Formula  Case  Functional  Remark  Electron affinity (EA) [eV]
Al4Te2SeS  arsenic atom occupying a sulfur lattice site (As_S) in a sheet, 1 in 4  HSE  doubtful  4.84